Calculated properties

1. Au$_3$SnBiSb (Cmcm, no. 63): AM05 (remark: doubtful: it includes the strain energy of another functional's geometry) energy of mixing from Au3SnSb2 and Au3SnBi2 in the I4/mmm structure 6.101 meV/atom
2. Ir$_{14}$PtAl$_3$ (Cmmm, no. 65), dopant pair: middle: SG4 density of states within about 0.4 eV of the Fermi level 0.869 states/eV per atom
3. CuHg2GaTe4 (I-42m), Pb substituting for Cu, 1 in 4: HSE06 computed gap between filled and empty levels 0.000 eV
4. Ta9VMo6 (Cm), far pair: optB86b-vdW density of states within about 0.4 eV of the Fermi level 0.922 states/eV per atom
5. LaPt$_2$Al$_3$ (P6/mmm, no. 191), neutral platinum-on-aluminum antisite, calculated in a cell of 36 atoms: r2SCAN mean outward shift of the defect site's first shell of neighbours 0.025 Å, largest shift of a host atom 0.170 Å
6. NbAu3 (P4/mmm), Zn substituting for Au (next to 8 Au and 4 Nb), 1 in 24: r2SCAN density of states within about 0.4 eV of the Fermi level 0.517 states/eV per atom
7. BiSbOS$_2$ (Cmc2$_1$, no. 36): HSE06 computed band gap 1.52 eV
8. CaNi$_4$Sn$_2$ (I4/mcm, no. 140): HSE06 density of states within about 0.4 eV of the Fermi level 0.391 states/eV per atom
9. V$_3$C$_2$ (Cmcm, no. 63), (010) face, 4.6 Å thick film: HSE06 (remark: doubtful: it includes the strain energy of another functional's geometry) surface energy 3.94 J/m²
10. MgAu$_7$Al$_2$ (I4/mmm, no. 139): HSE06 computed band gap 0.00 eV
11. TiAuAl, (11$\bar{2}$0)-cut slab, ca. 9 Å thick: PBEsol density of states within about 0.2 eV of the Fermi level 0.978 states/eV per atom
12. Ti$_4$CuNiAl$_6$ (P$\bar{3}$m1, no. 164): r2SCAN net magnetic moment 0.34 μB per atom
13. La2PdCu3Sn4 (C222), Ga substituting for Sn (site 2 of 3), 1 in 12: r2SCAN density of states within about 0.4 eV of the Fermi level 0.425 states/eV per atom
14. 1T-HfTe2 (P-3m1), Rh substituting for Hf, 1 in 9: rVV10 lattice constant a 3.986 Å, lattice constant c 6.738 Å, mean distance from the doped site to its 6 nearest neighbours 2.793 Å, change in volume per atom -1.540 %
15. TiHf$_2$NbO$_8$ (Cmm2, no. 35): HSE06 density of states within about 0.4 eV of the Fermi level 0.017 states/eV per atom, largest spin moment on one atom 0.709 μB
16. Ga$_2$Al$_5$N$_7$ (C2/m, no. 12), (001) face, 12.8 Å thick film: SCAN+rVV10 ionization potential 5.49 eV